Simulation summary

short-circuited TiN(111)/Al0.67Sc0.33N(0001)/TiN(111) capacitor with a wurtzite film and Ti-terminated electrodes, 8 cation planes thick, ordered alloy with zigzag chains of the rarer cation, rock-salt TiN strained to fit the film, single domain, with 1/3 O added for each outermost cation at its top interface, polarized away from the top interface / TASK on r²SCAN+rVV10 geometries (remark: the same calculation in HSE06 missed its lab check; the electrode is strained by up to 5.6%; an interface reacted; sensitive to spin; carriers spilled into the film in r2SCAN+rVV10, so barriers and fields reflect a pinned band edge, not the interface) / electron barrier (interface that the polarization points away from) -0.09 eV / electron barrier (interface that the polarization points toward) 2.12 eV / hole barrier (interface that the polarization points away from) 4.18 eV / hole barrier (interface that the polarization points toward) 1.97 eV
shorted metal-ferroelectric-metal structure of Pca2_1 Hf0.5Zr0.5O2(001) with Au(110) as top and bottom electrodes, 8 cation planes thick, ordered alloy, fcc Au strained to fit the film, abrupt single-domain model, polarization counted from cubic fluorite / TASK on r²SCAN+rVV10 geometries (remark: the same calculation in HSE06 missed its lab check; the electrode is strained by up to 6.0%; an electrode reconstructed) / electron barrier (interface that the polarization points away from) 3.50 eV / electron barrier (interface that the polarization points toward) 3.57 eV / hole barrier (interface that the polarization points away from) 1.91 eV / hole barrier (interface that the polarization points toward) 1.84 eV
shorted MIM capacitor with a wurtzite Al0.67Sc0.33N(0001) dielectric and Pt(111) electrodes, 8 cation planes thick, ordered alloy with zigzag chains of the rarer cation, fcc Pt strained to fit the film, abrupt single-domain model, with Ru in place of the metal of the electrode's first plane at its top interface, polarized away from the top interface / spin-polarized r²SCAN+rVV10 on geometries relaxed without spin (remark: the same calculation in HSE06 missed its lab check; an electrode reconstructed) / electron barrier (interface that the polarization points away from) 1.60 eV / electron barrier (interface that the polarization points toward) 2.24 eV / hole barrier (interface that the polarization points away from) 1.76 eV / hole barrier (interface that the polarization points toward) 1.12 eV
short-circuited TiN(111)/Pca2_1-Hf0.5Zr0.5O2(001)/TiN(111) heterostructure with each electrode terminated by its N plane, 8 cation planes thick, ordered alloy, rock-salt TiN strained to fit the film, abrupt single-domain model, polarization counted from cubic fluorite, with 1 O added for each outermost cation at its top interface, polarized away from the top interface / TASK on r²SCAN+rVV10 geometries (remark: the same calculation in HSE06 missed its lab check; an electrode reconstructed; sensitive to spin) / electron barrier (interface that the polarization points away from) 4.32 eV / electron barrier (interface that the polarization points toward) 4.92 eV / hole barrier (interface that the polarization points away from) 1.04 eV / hole barrier (interface that the polarization points toward) 0.44 eV
shorted metal-ferroelectric-metal structure of Pca2_1 Hf0.5Zr0.5O2(001) with Mo(110) as top and bottom electrodes, 8 cation planes thick, ordered alloy, bcc Mo strained to fit the film, abrupt single-domain model, polarization counted from cubic fluorite, with Sr in place of all the outermost cations and 1 O removed for each outermost cation at its top interface, polarized toward the top interface / PBEsol with a finer k-mesh on r²SCAN+rVV10 geometries (remark: the same calculation in HSE06 missed its lab check; the film became distorted at an interface) / electron barrier (interface that the polarization points away from) 1.67 eV / electron barrier (interface that the polarization points toward) 2.29 eV / hole barrier (interface that the polarization points away from) 2.41 eV / hole barrier (interface that the polarization points toward) 1.79 eV
a shorted capacitor of polar (Pca21) HfO2 (111) between Ru(0001) electrodes, 6 cation planes thick, hcp Ru strained to fit the film, abrupt single-domain model, polarization counted from cubic fluorite, with 1/2 N added for each outermost cation at its top interface, polarized away from the top interface / TASK on r²SCAN+rVV10 geometries (remark: the same calculation in HSE06 missed its lab check) / electron barrier (interface that the polarization points away from) 3.03 eV / electron barrier (interface that the polarization points toward) 2.83 eV / hole barrier (interface that the polarization points away from) 2.77 eV / hole barrier (interface that the polarization points toward) 2.98 eV